| Compound | Symmetry | System | Method | Computed band gap [eV] | measured |
|---|---|---|---|---|---|
| InGa4N2As3 | R3m | at 1.5 GPa | r2SCAN | 0.00 | - |
| TiO | P-62m | -0.8% biaxial strain in the (10-10) plane | MGGAC | 0.00 | - |
| CsMg4PAs2 | P4/mmm, no. 123 | (100) plane strained biaxially by -2% | DD-PBE0 | 2.02 | - |
| In5GaAs6 | P-4m2 | on the lattice of In5GaP6 | LAK | 1.21 | - |
| In2S3 | R-3c | -2% biaxial strain in the (11-20) plane | r2SCAN | 1.13 | unstrained In2S3 (β, I41/amd): band gap = 2.1 eV (indirect) |
| PtAlSn | F-43m, no. 216 | - | TPSS | 0.00 | - |
| YFe2SiP | I4mm, no. 107 | - | HSE06 | 0.00 | - |
| NbCoGe | F-43m | - | PBEsol+DMFT | 1.01 | - |
| TiPd7 | Fm-3m, no. 225 | (001) plane strained biaxially by +3% | HISS | 0.00 | - |
| Ca2ZnO2ClBr | I4mm, no. 107 | - | PBEsol | 1.83 | - |
| HfSi | Cmcm | - | HSE06 | 0.00 | - |
| niobium monoselenide | P-6m2, no. 187 | at the lattice parameters of NbS | MS2 | 0.00 | - |
| Ba2CaTa2O8 | R-3m, no. 166 | - | MS-B86bl | 4.72 | - |
| Sn2SeS3 | R-3m, no. 166 | biaxially strained by +2.4% in the (0001) plane, cell otherwise fixed | SCAN+rVV10 | 0.96 | - |
| β-hafnium molybdate | - | (001) plane strained biaxially by -1% | B3PW91 | 4.66 | - |
| LaPdP | F-43m, no. 216 | - | PBEsol | 0.69 | - |
| In5As4Sb | I-4m2, no. 119 | - | HSE12 | 0.46 | - |
| TiRh4Zn2Mg | P4/mmm, no. 123 | - | r2SCAN+D3(BJ) | 0.00 | - |
| Ta2GaC | R-3m, no. 166 | - | HSE03+SOC | 0.00 | - |
| tin dibromide | C2/m, no. 12 | at the lattice parameters of SnCl2 | GW (G0W0@r2SCAN) | 2.19 | unstrained SnBr2 (Pnma): band gap = 3.4 eV |
| MgZnS2 | I41/amd, no. 141 | - | LDA | 0.90 | - |
| NiAuSn | I4/mmm, no. 139 | -1.5% uniaxial strain parallel to [100] | LDA (VWN) | 0.00 | - |
| Ba2ZnWO6 | Fm-3m | +3.6% biaxial strain in the (110) plane | DD-RSH-CAM | 5.46 | - |
| trichromium silicide | Fm-3m, no. 225 | at the lattice parameters of Co3Si | PBEsol+DMFT | 0.00 | unstrained Cr3Si (A15, Pm-3n): band gap = 0 eV (metallic, no gap) |
| Ca2ZnHgAs2 | Cm | - | HISS | 1.14 | - |
| hafnium zirconate | Pc, no. 7 | (001) plane strained biaxially by +0.5% | PBEsol | 3.89 | - |
| Cu3Ge | Pm-3m | - | HSE12s | 0.00 | - |
| ScGaN2 | Cm, no. 8 | -1% uniaxial strain parallel to [010] | PBEsol | 1.87 | - |
| Ag2TlPBr6 | R-3 | - | r2SCAN | 2.17 | - |
| rubidium iodide | P63/mmc, no. 194 | - | B3PW91 | 5.19 | RbI (rocksalt, Fm-3m): band gap = 6.1 eV |
| LiIrSe2 | P-3m1, no. 164 | at the lattice parameters of LiIrS2 | TPSSh | 1.29 | - |
| K2PtSe2 | Immm | +2.25% shear strain between [100] and [010] | HLE16 | 1.30 | - |